beta-Si₃N₄, As on the Si site, q = -1, As relaxed off-site to a vacancy–interstitial-like geometry, no electron–phonon scattering, defect density 1e20 cm⁻³
functional: r2SCAN + T-matrix and Boltzmann transport
remark: this method missed its lab check on dopants that give free carriers; the defect's scattering is probably a little low; this method makes the pure crystal's conductivity far too high
mode-averaged phonon-defect scattering rate at 2 THz with only the interatomic force constants (IFCs) perturbed: 0.70 ns⁻¹
mode-averaged phonon-defect scattering rate at 3 THz with only the interatomic force constants (IFCs) perturbed: 9.1 ns⁻¹
mode-averaged phonon-defect scattering rate at 4 THz with only the interatomic force constants (IFCs) perturbed: 12 ns⁻¹
mode-averaged phonon-defect scattering rate at 6 THz with only the interatomic force constants (IFCs) perturbed: 140 ns⁻¹
mode-averaged phonon-defect scattering rate at 8 THz with only the interatomic force constants (IFCs) perturbed: 150 ns⁻¹
mode-averaged phonon-defect scattering rate at 12 THz with only the interatomic force constants (IFCs) perturbed: 130 ns⁻¹

clean InP(001)-(2×4) in the mixed-dimer model, reaction P2(g) → P2* (adsorption of a growth species), 2.77 nm² slab cell
functional: rev-vdW-DF2//r2SCAN+rVV10
remark: not checked against measurements; a bond of the slab itself opens
reaction energy for adsorption (negative if exothermic): -2.11 eV

diamond cubic Si [Fd-3m], interstitial Y, charge 0, spin 3/2, about Td symmetry, nucleus: Si with 4 Si at 2.33 to 2.50 Å and 1 Y at 2.84 Å, 2.84 Å from the atom with the most spin, mean of 6 alike
functional: PBEsol on HSE06 geometries
remark: the ground state is unsure; probably depends on the cell's size; the isotropic part lacks core polarization
isotropic hyperfine constant a(²⁹Si): 0.21 MHz
b(²⁹Si) (A∥ = a + 2b): -2.19 MHz

substitutional nitrogen impurity (N_O) in low-density (4.75 g cm⁻³) amorphous InGaZnO₄, substituting for O that had Zn neighbors at 1.95, 2.00 and 2.05 Å and one In at 2.06 Å, Fermi energy at the conduction band edge, with respect to ½N₂ and ½O₂
functional: HSE06 hybrid DFT
remark: a learned potential made the glass; not checked against measurements, and a related check on crystals missed; one site in one model
formation energy in charge state +1: 5.57 eV
formation energy in charge state -1: 4.06 eV

bond scission of adsorbed SiH₂I₂ that gives SiHI₂* and H* on molybdenum (111)
functional: optB88-vdW//rev-vdW-DF2
remark: the same calculation in rev-vdW-DF2 missed its lab check; the path may rise further; it probably has a faster way to split; only an estimate, as no saddle converged
barrier height from the adsorbed reactant to the transition state: 0.53 eV
TS energy vs. gas-phase reactant: -0.81 eV

isolated Ga atom on defective free-standing ML 1T-ZrS₂ (one V_S, upper S sublayer), in its adsorbed configuration, reached from the upper face
functional: r2SCAN+rVV10
remark: this method missed its lab check
Δz from the sheet mid-plane (positive upward): 2.54 Å

H atom loss from gaseous SnH₃Cl to form SnH₂Cl
functional: PBE0-D3(BJ)//ωB97X-D3(BJ)
remark: not checked against measurements
bond dissociation energy D_0: 3.02 eV

near-interface oxygen vacancy in a-Al₂O₃/a-In₃GaZn₂O₈, 2.6 Å into the amorphous In3GaZn2O8 from interface 1, total charge +1, reaction: H in the O vacancy → the vacancy + H on a nearby anion
functional: r2SCAN meta-GGA
remark: one path at one site in one model; an end point may not be fully relaxed; may include a change elsewhere in the stack; more than one step, with one saddle converged; the path dips below its end; the products have a lower arrangement; only H's modes are counted; not checked against measurements
zero-point energy contribution to the forward reaction barrier for hydrogen (¹H): -0.039 eV
ZPE correction to the forward barrier (D): -0.027 eV
ZPE correction to the reverse activation energy (H): -0.187 eV
zero-point energy correction to the reverse barrier for deuterium: -0.132 eV
ZPE(final state) − ZPE(initial state), H isotope: 0.149 eV
zero-point energy contribution to ΔE of reaction, with deuterium: 0.105 eV

C_i at the (211) twin in C11b WSi₂, one solute per 0.85 nm² of boundary area
functional: DFT (PBEsol)
remark: not checked against measurements
segregation energy for the energetically preferred site, interstitial solute in bulk WSi₂ as reference (negative = stable segregation): -2.52 eV

a single Cu adatom at an A step (with a square microfacet), with Si in every second site of its edge, of Cu(111)
functional: RPBE
remark: the added element's arrangement is assumed
E(step foot) − E(terrace): -0.590 eV

the aqueous oxidation of the In-N bond of InCl2(H2O)-NH2 (a cluster model of InN) by H2O2, 3 further explicit waters, etchant at 1 mol/L, multistep oxidation
functional: LC-ωPBE-D3(BJ)/SMD//B3LYP-D4
remark: this method missed its lab check; the metal has fewer neighbors than in many solids, so may react far more easily than its film; the metal may hold too few waters; ωB97M-V's barriers on metals are below measured ones
Gibbs energy of activation at 25 °C taken as the largest increase from the reactants or any preceding minimum: 164.3 kJ mol⁻¹
log₁₀(k_TST/s⁻¹) per bond (25 °C, [etchant] = 1 M): -16.0

gas-phase oxidative addition Ru(cymene) + H2 → RuH2(cymene), cymene: p-cymene
functional: PW6B95-D3(BJ) on a saddle from the learned potential OrbMol-v2
remark: not checked against measurements; DFT didn't confirm this saddle
transition-state electronic energy relative to the separated reactants (triplet path, step 1 of 2): -15.8 kJ/mol

clean W(110) surface, Cl atom (bonded to Si, and to W of the surface) of intact adsorbed SiMe3Cl, 0.88 nm⁻² coverage
functional: RPBE ΔSCF on r2SCAN+rVV10 geometries
remark: not checked against measurements; at best metastable, as a reacted form is lower
core-level Cl 2p3/2 binding-energy shift (relative to Cl bonded to Si in gaseous SiMe3Cl, after adding the adsorbate-free surface's work function): -0.63 eV

gas-phase ion-pair dissociation e⁻ + TaH₂Cl₂ → TaHCl₂⁺ + H⁻ + e⁻
functional: r2SCAN-D4//ωB97X-D3(BJ)
remark: not checked against measurements
0 K thermochemical threshold energy: 10.02 eV

α-cristobalite SiO₂(101) surface with 4.9 single silanols/nm², etch step (*NH)2(*O)SiF + HCl(g) → (*NH)2SiClF + *OH (HCl breaking the Si-O back bond; NH in place of two of the site's O neighbours), periodic slab with a lateral area of 1.63 nm²
functional: r2SCAN+rVV10
Si-Cl distance at the transition state (a bond that the reaction forms): 2.71 Å
O-H distance at the transition state (a bond that the reaction forms): 1.01 Å
scissile Cl–H bond length in the transition structure: 1.99 Å
scissile Si–O bond length in the transition structure: 1.84 Å

rearranged hydroxyl-terminated (OH) hexagonal La₂O₃(0001) slab in which F atoms replace 10.0 OH groups per nm², reaction OH(surface) + 1/2 F2(g) → F(surface) + 1/2 O2(g) + 1/2 H2(g), lateral cell area of 1.20 nm²
functional: r2SCAN+rVV10
remark: not checked against measurements; a rebuilt layer, which a real surface needn't reach
coverage-averaged reaction energy, 0 → this coverage: -1.12 eV

gas-phase reaction Ga(NMe2) → GaH + MeN=CH2
functional: CCSD(T)//PBE0-D3(BJ)
remark: not checked against measurements
reaction enthalpy change, ΔH_rxn (298 K): 173.8 kJ mol⁻¹

bare amorphous HfO₂ substrate, reaction aniline → NHPh* + H* (by N-H scission), lateral cell area: 1.19 nm²
functional: r2SCAN+rVV10
remark: one patch of a glass that a learned potential made
dTS(H–O) of the bond formed in the reaction: 1.18 Å
dTS(N–Hf) of the bond formed in the reaction: 2.25 Å
dTS(N–H) of the bond cleaved in the reaction: 1.37 Å
lower bound on the imaginary frequency of the transition state: 894 cm^-1
ΔE_ZPE of the transition state with respect to the isolated reactants: -0.09 eV

gaseous TiBr3, name: titanium tribromide
functional: binary-encounter-Bethe (BEB) theory on Hartree-Fock orbitals with an ωB97M-V threshold
remark: not checked against measurements; its ionization threshold is unsure; Hartree-Fock's electronic state may differ from DFT's
total cross section for ionization by electron impact at 10 eV: 0.0897 Å²
total cross section for ionization by electron impact at 12 eV: 0.347 Å²
total cross section for ionization by electron impact at 15 eV: 2.76 Å²
total cross section for ionization by electron impact at 20 eV: 6.69 Å²
total cross section for ionization by electron impact at 30 eV: 11.1 Å²
total cross section for ionization by electron impact at 50 eV: 14.2 Å²

one V atom on free-standing monolayer h-BN with a four-atom hole (one B and its three neighbours), where it lands
functional: r2SCAN+rVV10
Bader charge on the V atom: 0.83 e
atomic moment of vanadium by Hirshfeld analysis: 3.46 Bohr magnetons
total magnetisation: 5 Bohr magnetons
shortest V-B distance: 2.40 Å

rutile GeO2 [P42/mnm], Si on Ge's site, neutral, averaged over directions
functional: PBEsol (partly with r2SCAN force constants) + T-matrix and Boltzmann transport
remark: the same calculation in r2SCAN missed its lab check
defect concentration nd that lowers κL by 10% at room temperature: 1.4e+20 cm^-3

reaction Co(tmeda)Cl2(g) + 3 SiH3CH3(g) → CoSi2(s) + tmeda(g) + SiCl2(g) + 3/2 C2H4(g) + 6 H2(g), tmeda: tetramethylethylenediamine
functional: ωB97M(2) with measured sublimation enthalpies and rev-vdW-DF2's formation energy of the solid
remark: the same calculation in ωB97M-V missed its lab check
reaction enthalpy at 298 K: 2.45 eV

the aqueous equilibrium [Sb(OH)4]⁻ + H4SiO4 ⇌ [Sb(H2SiO4)(OH)2(H2O)]⁻ + H2O, ligand, in any protonation state: silicate
functional: ωB97M-V/SMD//B3LYP-D4 with no outer waters
remark: not checked against measurements, and ωB97M-V/SMD's mean absolute error on binding constants is 8.1 log units
common logarithm of the reaction equilibrium constant at 25 °C: 2.9
standard Gibbs energy of reaction (ΔrG°) at 25 °C: -16.4 kJ mol⁻¹

gaseous SnOI2, name: diiodooxotin
functional: binary-encounter-Bethe (BEB) theory on Hartree-Fock orbitals with an ωB97M-V threshold
remark: not checked against measurements
total cross section for ionization by electron impact at 10 eV: 0.144 Å²
total cross section for ionization by electron impact at 12 eV: 0.962 Å²
total cross section for ionization by electron impact at 15 eV: 3.48 Å²
total cross section for ionization by electron impact at 20 eV: 7.15 Å²
total cross section for ionization by electron impact at 30 eV: 11.4 Å²
total cross section for ionization by electron impact at 50 eV: 14.2 Å²